Calculated properties

Compound	Symmetry	Case	Functional	Volume [Å³/atom]
trigonal HfZrTi2Nb2N6	#156	ε_biax = +2.4% in the (0001) plane	PBEsol	10.7
trigonal HfTa	#164	-	r2SCAN	20.2